{"formula": "Ca2LaCP", "sg": "P4mm", "case": "at 2 GPa", "xc": "PBEsol+SOC", "density of electronic states g(E) within roughly 0.2 eV on either side of the Fermi level [states/eV per atom]": 0.107}
{"formula": "Ti4C3N", "sg": "R-3m", "case": "(0001) in-plane biaxial strain of -1%", "xc": "CHGNet 0.3.0 (machine-learned potential)", "strain energy [meV atom⁻¹]": 2.411, "average of the two in-plane principal stresses (tension taken as positive) [GPa]": -3.716}
{"formula": "Bi-IV", "sg": "Cmce", "case": "+3.6% shear strain between [010] and [100]", "xc": "rVV10", "remark": "doubtful: the k-mesh, or the interpolation on it, may be too coarse", "density of electronic states g(E) within roughly 0.2 eV on either side of the Fermi level [states/eV per atom]": 0.553}
{"formula": "PtAl", "sg": "R-3m", "xc": "LDA", "V/N [A^3/atom]": 14.3}
{"formula": "CsW2N6", "sg": "Fd-3m", "case": "using the CsW2O6 cell parameters", "xc": "GGA-PBEsol", "density of electronic states g(E) within roughly 0.4 eV on either side of the Fermi level [states/eV per atom]": 0.915}
{"formula": "C", "sg": "R-3m", "case": "biaxially strained by +2.4% in the (0001) plane, cell otherwise fixed", "xc": "vdW-DF2", "strain energy [meV atom⁻¹]": 34.13, "average of the two in-plane principal stresses (tension taken as positive) [GPa]": 23.81}
{"formula": "L10 NiFe", "experiment": "Fe0.5Ni0.5 (alloy, Fm-3m): saturation moment per atom = 1.56 μB (single crystal, 300 K, disordered, volume magnetization)", "xc": "WC", "total magnetic moment per atom [μB/atom]": 1.57}
{"formula": "TiSiO4", "sg": "Cmmm", "case": "(010) in-plane biaxial strain of +1.5%", "xc": "rigid-ion Morse (force field)", "minimum optical phonon frequency ω_min at the Γ point (imaginary modes negative) [cm-1]": -113.2}
{"formula": "ZrCl4", "sg": "P2/c", "case": "at 6 GPa", "xc": "PBE+D3(BJ)", "CBM effective mass [m_e]": 1.20}
{"formula": "ordered Sn0.5Ge0.5S1.5Se0.5", "sg": "P1", "case": "(001) in-plane biaxial strain of +1.5%", "xc": "GGA-PBEsol", "remark": "doubtful", "mh* (harmonic average over directions) [m_e]": 0.533}
{"formula": "HfSiO4", "sg": "P-421m", "case": "on the lattice of HfTiO4", "xc": "GGA-PBE", "mean NN distance [Å]": 1.876, "average of the 6 shortest interatomic distances from the Si site [Å]": 1.923}
{"formula": "Sr2TaSnO6", "sg": "P4/mmm", "xc": "GGA-PBEsol", "remark": "doubtful", "density of electronic states g(E) within roughly 0.2 eV on either side of the Fermi level [states/eV per atom]": 0.127}
{"formula": "wurtzite CdO", "experiment": "CdO (NaCl structure, Fm-3m): Debye temperature = 255 K (diffraction, neutral-atom scattering factors, X-ray Debye-Waller factors)", "xc": "GGA-PBEsol", "C44 [GPa]": 17.68, "Poisson's ratio (Hill)": 0.427, "polycrystalline longitudinal sound velocity [km/s]": 4.343, "polycrystalline transverse sound velocity [km/s]": 1.552, "Debye temperature derived from elastic moduli [K]": 208.1}
{"formula": "rock-salt ZrN", "sg": "Fm-3m", "case": "uniaxially strained by +3% along [111]", "xc": "GGA-PBE", "density of electronic states g(E) within roughly 0.2 eV on either side of the Fermi level [states/eV per atom]": 0.340, "mean Fermi velocity ⟨vF⟩ [10⁵ m/s]": 9.662, "strain energy [meV atom⁻¹]": 10.28, "uniaxial normal stress (compression negative) [GPa]": 9.190}
{"formula": "BiSn", "sg": "Fm-3m", "case": "uniaxially strained by -1% along [110]", "xc": "GGA-PBE", "strain energy [meV atom⁻¹]": 0.190, "uniaxial normal stress (compression negative) [GPa]": -0.181}
{"formula": "BaSrTi2O6", "sg": "P4/mmm", "case": "P4/mmm order with 67% unlike pairs", "experiment": "Ba0.5Sr0.5TiO3 (alloy, Pm-3m): optical gap = 3.2 eV (film, spin-coated at 8000 rpm on Si, annealed at 850 C, Tauc plot from reflectance)", "xc": "HSE06", "theoretical electronic band gap [eV]": 3.18}